Computed values

1. V₂NiAl₂B₂ (vanadium nickel aluminum boride) [Cmmm], (001) biaxial strain, ε = -3%: r2SCAN meta-GGA (remark: doubtful) total energy per atom referenced to zero strain 24.50 meV per atom
2. body-centered cubic vanadium, uniaxial strain ∥ [111]: +2.25%, transverse dimensions constant: MEAM (force field) total energy per atom referenced to zero strain 4.583 meV per atom, σ (uniaxial, tension positive) 4.721 GPa
3. intermetallic NbAu₆Ag [C2/m], uniaxial strain ∥ [001]: -3.6%, transverse dimensions constant: PET-MAD-S 1.6 (machine-learned potential) total energy per atom referenced to zero strain 11.14 meV per atom, σ (uniaxial, tension positive) -5.779 GPa
4. As2Se3, sheet, -1.2% biaxial strain in its plane: r2SCAN meta-GGA total energy per atom referenced to zero strain 1.801 meV per atom, mean in-plane stress (σ_xx + σ_yy)/2 (negative in compression) -0.625 N/m
5. K₄Li₂AlGaP₄ [I222], (001) biaxial strain, ε = +1.5%: MACE-MPA-0+D3(BJ) (machine-learned potential) total energy per atom referenced to zero strain 2.294 meV per atom, average of the two in-plane principal stresses (tension taken as positive) 1.084 GPa
6. C13H10N4O5 [C2], +1.5% biaxial strain in the (010) plane: rVV10 total energy per atom referenced to zero strain 0.447 meV per atom, average of the two in-plane principal stresses (tension taken as positive) 0.483 GPa
7. PtZn2Ge [P63/mmc], +3% biaxial strain in the (0001) plane: PET-OMat-S (machine-learned potential) total energy per atom referenced to zero strain 20.70 meV per atom, average of the two in-plane principal stresses (tension taken as positive) 6.213 GPa
8. magnesium germanium nitride [R3̄m], +0.5% [11̄00] uniaxial strain: r2SCAN+D3(BJ) total energy per atom referenced to zero strain 0.313 meV per atom, σ (uniaxial, tension positive) 2.143 GPa
9. intermetallic Pd₆CuAuIn₂ [P1̄], (001) biaxial strain, ε = +0.8%: PET-OMat-S (machine-learned potential) total energy per atom referenced to zero strain 1.437 meV per atom, average of the two in-plane principal stresses (tension taken as positive) 1.742 GPa
10. Ta2Nb5 [I4/mmm], +1% biaxial strain in the (001) plane: PET-MAD-S 1.6 (machine-learned potential) total energy per atom referenced to zero strain 1.214 meV per atom, average of the two in-plane principal stresses (tension taken as positive) 1.069 GPa
11. intermetallic Cr₂Co₃Ir₃ [Fmmm], +0.75% [100] uniaxial strain: SevenNet-l3i5 (machine-learned potential) total energy per atom referenced to zero strain 0.213 meV per atom, σ (uniaxial, tension positive) 0.753 GPa
12. Mg4SnSiO8 [P3m1], +1% uniaxial strain along [1-100]: PET-OMAD-S (machine-learned potential) total energy per atom referenced to zero strain 0.217 meV per atom, σ (uniaxial, tension positive) 0.546 GPa
13. Sb₂Ga₂SSe₅ [Cm], -0.75% [001] uniaxial strain: rev-vdW-DF2 total energy per atom referenced to zero strain 0.284 meV per atom, σ (uniaxial, tension positive) -0.413 GPa
14. InAl₅As₅Sb [Cm], -0.8% [010] uniaxial strain: r2SCAN meta-GGA total energy per atom referenced to zero strain 0.526 meV per atom, σ (uniaxial, tension positive) -0.848 GPa
15. intermetallic Ca₂Pd₂Zn [Immm], [010], [100] shear strain component = +3.6%: MACE-MPA-0 (machine-learned potential) total energy per atom referenced to zero strain 2.992 meV per atom, shear component of the stress tensor 1.221 GPa
16. SC16 gallium arsenide, -4.5% [111] uniaxial strain: DFT (PBEsol) total energy per atom referenced to zero strain 15.16 meV per atom, σ (uniaxial, tension positive) -5.202 GPa
17. SrMgSi (strontium magnesium silicide) [Pnma], +2% [100] uniaxial strain: DFT (PBEsol) total energy per atom referenced to zero strain 2.729 meV per atom, σ (uniaxial, tension positive) 1.779 GPa
18. SrV₂MoO₈ (strontium vanadium molybdenum oxide) [C2/m], (010) biaxial strain, ε = -1.5%: MACE-MPA-0 (machine-learned potential) total energy per atom referenced to zero strain 2.310 meV per atom, average of the two in-plane principal stresses (tension taken as positive) -1.585 GPa
19. NbTe4 [P4/mcc], -0.75% biaxial strain in the (100) plane: N12 total energy per atom referenced to zero strain 0.752 meV per atom, average of the two in-plane principal stresses (tension taken as positive) -0.497 GPa
20. titanium tritelluride [P4/mmm], (110) biaxial strain, ε = +1%: SevenNet-l3i5 (machine-learned potential) total energy per atom referenced to zero strain 1.989 meV per atom, average of the two in-plane principal stresses (tension taken as positive) 1.129 GPa
21. epsilon-FeSi [P213], -4.5% biaxial strain in the (110) plane: DFT-LDA total energy per atom referenced to zero strain 80.00 meV per atom, average of the two in-plane principal stresses (tension taken as positive) -28.08 GPa
22. Si₂C₃ [Imma], (010) biaxial strain, ε = +1.6%: r2SCAN+D3(BJ)-ATM total energy per atom referenced to zero strain 10.65 meV per atom, average of the two in-plane principal stresses (tension taken as positive) 9.462 GPa
23. intermetallic Cd₃In [Pm3̄m], (001) biaxial strain, ε = +1.6%: SevenNet-l3i5 (machine-learned potential) total energy per atom referenced to zero strain 0.481 meV per atom, average of the two in-plane principal stresses (tension taken as positive) 0.208 GPa
24. intermetallic PdAu₂ [C2/m], uniaxial strain ∥ [010]: -3.6%, transverse dimensions constant: MACE-MPA-0 (machine-learned potential) total energy per atom referenced to zero strain 12.87 meV per atom, σ (uniaxial, tension positive) -6.966 GPa